| Compound | Symmetry | System | Functional | Remark | Result |
|---|---|---|---|---|---|
| LaAgF4 (101) | P4/mmm, no. 123 | 6.6 Å thick layer | r²SCAN | - | ionization potential (IP) 6.28 eV |
| V2Ti2O7 (010) | P-1, no. 2 | 10.0 Å thick layer | r²SCAN+rVV10 | - | ionization potential (IP) 5.59 eV |
| pentatitanium trisilicide | P63/mcm, no. 193 | substitutional Nb on the Ti site (8-fold site), 1 out of 20 | r²SCAN | - | substitutional energy 0.22 eV |
| SrCaMgPAs | Cmc21, no. 36 | - | BEEF-vdW | - | calculated width of the largest electronic gap close to EF 1.307 eV; calculated E_LUMO − E_HOMO 1.307 eV |
| Zr4NiCu | P4/mcc, no. 124 | neutral Cu antisite on the Zr site, periodic cell with 24 atoms | r²SCAN | - | density of electronic states g(E) within roughly 0.4 eV on either side of the Fermi level 1.052 states/eV per atom |
| LaCo2 (11-20) | P6/mmm, no. 191 | 3.9 Å thick layer | AM05 | - | net magnetic moment μ 0.74 μB/atom |
| LuPtAl | Pnma, no. 62 | substitutional Hf on the Lu site, 1 out of 8 | MACE-MPA-0 (machine-learned potential) | - | substitutional energy 0.63 eV |
| CaLa2As2 (100) | P4/mbm, no. 127 | 12.0 Å thick layer | r²SCAN+D3(BJ) | - | surface energy per unit area 1.51 J m⁻² |
| Na16Ba6N | Im-3m, no. 229 | neutral Ba antisite on the Na site (8-fold site), periodic cell with 46 atoms | r²SCAN | - | avg. 1NN radial relaxation around the defect (+ outward, − inward) 0.180 Å; max. displacement of host atoms 0.205 Å |
| Cs2MoOCl5 (100) | I4mm, no. 107 | 3.6 Å thick layer | HSE | - | max. atomic spin moment ms 0.485 μB |
| MnPbTeO6 | P312, no. 149 | - | r²SCAN-L | not the ground state | max. atomic spin moment ms 2.670 μB |
| ordered W0.5Mo0.5S0.5Te1.25Se0.25 | Cm, no. 8 | - | rev-vdW-DF2 | - | average volume per atom 23.5 Å3/atom |